Computed values

first transition state in the aqueous cleavage of the Si-Ge bond of SiH3-GeH3 (a cluster model of SiGe) by F⁻ with NH4⁺, 3 further explicit waters, etchant at 1 mol/L, its parts already together, associative path; at this point: Si-F forms / B3LYP-D4/C-PCM / Si–Ge(leaving group) distance 2.426 angstrom / unsigned wavenumber of the imaginary mode 112 cm^-1 / forming Si–F bond distance 2.377 angstrom / angle θ between the incipient bond and the bond to the leaving group (LG) 178 °